compound & space group & functional & remark & result \\
\hline
Al8 Ge1 Rh2 & C2/m, no. 12 & r2SCAN meta-GGA & - & colour CIELAB (L*) 82; colour CIELAB (a*) 1; colour CIELAB (b*) -2; colour CIELAB (C*) 2 \\
Al1 As2 K2 Na1 & Ibam, no. 72 & r2SCAN+rVV10 & - & distance to the next valence band 0.23 eV \\
YRhAs & P-62m & r2SCAN meta-GGA & - & mean Bader charge (Y) 1.69 e; mean Bader charge (Rh) -0.65 e; mean Bader charge (As) -1.04 e \\
H2 Mg1 O7 P2 & C2/c, no. 15 & r2SCAN shifted to the HSE06 gap & - & refractive index at long wavelengths 1.57; electronic permittivity 2.48; refractive index at 589 nm 1.58; birefringence at long wavelengths 0.070; birefringence at 589 nm 0.072; Abbe number 92 \\
Ag2 Ba1 La1 & P4/mmm, no. 123 & r2SCAN meta-GGA & metallic, and in good metals electrons carry most of the heat & bulk over shear modulus 2.59; longitudinal sound speed 2.86 km/s; transverse sound speed 1.44 km/s; mean sound speed 1.62 km/s; Debye temperature 154 K; minimum lattice thermal conductivity 0.32 W/(m K) \\
Ag1 F8 Rb3 & P6_3mc, no. 186 & r2SCAN meta-GGA & - & spin polarisation at Fermi level -100 % \\
Cr1 Mn4 Te8 & C2/m, no. 12 & r2SCAN+rVV10 & - & site moments (Cr) 3.34 μB \\
Ag1 Al2 Ba1 Sn1 & I4mm, no. 107 & r2SCAN meta-GGA & - & permittivity at 633 nm (ε1) 8.3; permittivity at 633 nm (ε2) 29 \\
Ag1 Pd2 & C2/m, no. 12 & r2SCAN meta-GGA & - & bulk modulus 152 GPa \\
Fe2 Li3 Ni2 O8 & P-1, no. 2 & HSE06 hybrid DFT & - & sizes of the largest moments within atomic spheres (Fe) 4.01 μB; sizes of the largest moments within atomic spheres (Ni) 1.69 μB; sizes of the largest moments within atomic spheres (O) 0.16 μB \\
Hf2CAs & P63/mmc & r2SCAN meta-GGA & - & absorption of a small sphere in water (400 to 700 nm) 12 μm²/μm³; absorption of a small sphere in water (700 to 1350 nm) 8.6 μm²/μm³ \\
Cr1 P1 S1 & P2_13, no. 198 & r2SCAN meta-GGA & - & computed band gap 1.58 eV \\